{"formula": "barium bismuth aluminum oxide (BaBi2Al2O7)", "sg": "R32", "case": "under biaxial strain of -1.5% in the (0001) plane", "xc": "GGA-PBEsol", "energy relative to the unstrained cell [meV/atom]": 3.345, "mean in-plane stress, positive in tension [GPa]": -2.053}
{"formula": "V2MoTe6", "sg": "C2/m", "case": "-2.25% uniaxial strain along [010], other dimensions held", "xc": "HSE06+D3(BJ)", "density of states within about 0.2 eV of the Fermi level [states/eV per atom]": 0.259, "energy relative to the unstrained cell [meV/atom]": 5.444, "uniaxial stress, positive in tension [GPa]": -3.379}
{"formula": "intermetallic MgTaAu2", "sg": "Pmmm", "xc": "LDA", "volume [Å³/atom]": 17}
{"formula": "Zr4AlAsN2", "sg": "P-6m2", "xc": "r²SCAN", "density of states within about 0.2 eV of the Fermi level [states/eV per atom]": 0.326}
{"formula": "intermetallic Hf2PdAl3", "sg": "R-3m", "xc": "GGA-PBEsol", "density of states within about 0.2 eV of the Fermi level [states/eV per atom]": 0.888, "shear modulus (Hill average) [GPa]": 85.11, "Young's modulus (Hill average) [GPa]": 212.7, "elastic constant C11 [GPa]": 254.0, "elastic constant C12 [GPa]": 71.50, "elastic constant C13 [GPa]": 88.56}
{"formula": "ScInSSe", "sg": "R3m", "xc": "r²SCAN", "remark": "without LO-TO splitting", "top optical phonon [cm-1]": 298}
{"formula": "intermetallic MgRhZnGa", "sg": "F-43m", "xc": "GGA-PBEsol", "energy of formation [eV/atom]": -0.3}
{"formula": "strontium manganese oxide (Sr2MnO3)", "sg": "Immm", "case": "-0.5% [010] uniaxial strain", "xc": "GGA-PBEsol", "net moment [μB/atom]": 0.5}
{"formula": "In2Ga3AsSb4", "sg": "R3m", "xc": "AM05", "remark": "doubtful: it includes the strain energy of another functional's geometry", "energy of formation [eV/atom]": -0.1}
{"formula": "intermetallic AuSn2", "sg": "R-3m", "case": "shear strain of +0.75% between the [11-20] and [0001] directions", "xc": "PET-OMat-S (machine-learned potential)", "energy relative to the unstrained cell [meV/atom]": 0.018, "shear stress [GPa]": 0.022}
{"formula": "ZnPb3S4", "sg": "C2/m", "xc": "HSE06", "remark": "doubtful: it relaxed to a cell whose proportions differ from the given one's by over 8%", "calculated band gap [eV]": 1.3}
{"formula": "PbSi3CGe3", "sg": "Amm2", "case": "under biaxial strain of +1.5% in the (010) plane", "xc": "HSE06", "lowest optical phonon at the zone centre (negative if imaginary) [cm⁻¹]": 54.33}